Calculated properties

[DD-PBE0 on HSE06 geometries] wurtzite GaN (P63mc), B on Ga's site next to interstitial F, charge 0, spin 1/2, about Cs symmetry, nucleus: Ga with 4 N at 1.94 to 1.96 Å, 2.97 Å from the atom with the most spin, mean of 2 alike (remark: the isotropic part lacks core polarization): ⁶⁹Ga isotropic hyperfine coupling = -3.16 MHz, b(⁶⁹Ga) (axial hf term, A∥ = a + 2b) = 0.59 MHz